First-principles data

[DFT (r2SCAN)] Yb2PdPt5 (space group I4/mmm): shear sound speed (polycrystalline) = 1.921 km s⁻¹, Debye temperature from elastic constants = 250.2 K
[DFT (PBEsol)] VMoPt14 (space group P4/mmm), neutral Pt vacancy (site 4 of 5), 32-atom cell, from the pure elements: defect formation enthalpy ΔHf = 1.5 eV
[DFT (PBEsol)] Ag1 In1 Ni2 (space group P-3m1), Sn-on-In substitution (Sn_{In}) (6-fold site), on 1 of 9 sublattice sites: substitutional energy = -0.6 eV
[DFT (r2SCAN)] Cu1 Ir2 Zn5 (space group I4/mmm), neutral antisite Ir on the Cu sublattice (Ir_{Cu}), 32-atom cell, chemical potentials of the pure elements (remark: doubtful): defect formation enthalpy ΔHf = 0.0 eV